Calculated properties

| Crystal | Case | Theory | Remark | Standard deviation of the whole ESR pattern from In, Ga and H hyperfine splittings [mT] | Standard deviation of the whole ESR pattern from In, Ga and H hyperfine splittings (without the nucleus that adds most) [mT] | Participation ratio of the spin (as a share of a cell of about 170 atoms) |
|---|---|---|---|---|---|---|
| amorphous InGaZnO4 (cooled at 270 K/ps) | O vacancy holding one H (charge 0; as H on metal; the missing O was bonded to 1 In, 1 Ga and 2 Zn; nearest metals Ga at 1.8 Å, Zn at 2.1 Å, In at 2.4 Å, Zn at 2.6 Å and Ga at 2.6 Å) | DFT (r2SCAN) | not checked against measurements; a learned potential made the glass; this form is never the stable one in HSE06 | 168.8 | 46.0 | 0.051 |